First-principles data

DFT (r2SCAN) gives HGaO2 (P213) (remark: doubtful: it includes the strain energy of another functional's geometry) an energy relative to the Pmn21 structure of 102.9 meV/atom.
rSCAN gives Ga₂NAs (P-4m2, No. 115) (remark: doubtful: it includes the strain energy of another functional's geometry) an energy relative to the Pmn21 structure of 103.1 meV/atom.